DFT results

Within HSE06, Y2O3 in R-3 is found to have a calculated band gap of 5.7 eV. Experiment gives Y2O3 (Ia-3) a band gap of 5.6 eV (approximate value).
BeAl2SiN4 in Pmn21 (no spin) was studied in r²SCAN+rVV10, where its calculated band gap equals 5.7 eV.
Within HSE06, CsLaMo2O8 in C2/c, #15 is found to have a calculated band gap of 4.9 eV.
K2HgTe2 in Ibam, #72 was studied in HSE06, where its calculated band gap equals 1.8 eV.
Within HSE06 with spin-orbit coupling, ScInS3 in I4_1/amd, #141 is found to have a calculated band gap of 2.4 eV.
Within HSE06, double perovskite LiLa2MoO6 is found to have a calculated band gap of 1.5 eV.
Within HSE06, ZnAlSbTe in Pmn2_1, #31 is found to have a calculated band gap of 2.2 eV.
CaY8Ni3F32 in C2/m was studied in r²SCAN+U, where its calculated band gap equals 5.1 eV.